BLYP+D3(BJ) predicts that the (11-20) surface of BeSnAs2 in R3m (8.0 Å film) has a computed electronic band gap of 0.3 eV.
HSE06@PBE predicts that the (11-20) surface of Ag2BrI in R3m (4.5 Å film) has a computed electronic band gap of 3.2 eV.
vdW-DF-cx gives the (100) surface of zirconium(IV) oxide in #137 (film 3.6 angstroms in thickness) a computed electronic band gap of 3.6 eV. In the lab, bulk ZrO2 (tetragonal, P42/nmc) shows a band gap of 5.8 eV.
PBE+D3 predicts that Si₅GeN₈ in #166 (remark: doubtful: it includes the strain energy of another functional's geometry) has an energy of mixing ΔE_mix (reference states: Ge₃N₄ and Si₃N₄, both in space group Fd3̄m) of 42.58 meV atom⁻¹.
LDA gives S substituting for N (next to 1 Al and 3 In) in InAlN2 in R3m (1 in 14) a computed largest energy gap near the Fermi level of 0.721 eV and a computed highest occupied to lowest unoccupied eigenvalue gap of 0.000 eV. As measured, Al0.5In0.5N (alloy, wurtzite, P63mc) has an optical gap of 2.56 eV (film, sputtered on sapphire, degenerate n-type 10^20-10^21 cm-3, Burstein-Moss shifted).
PBE gives CrTaC₂ in #187 a density of states N(E) averaged over approximately EF ± 0.2 eV of 0.678 states/eV per atom and an average band velocity magnitude at EF of 3.485 10⁵ m/s.
LDA gives a 2D sheet of SnGeBi₄Te₈ in #12 (1 layer thick) an electron affinity (EA) of 4.6 eV.
PBE predicts that ZnCdO₂ in #156 has a lattice parameter a of 3.443 Å, a c of 5.702 Å, a mass density of 5.951 g/cm^3, an average distance from each atom to its closest neighbor of 2.050 Å and a minimum distance between any two atoms of 1.969 Å.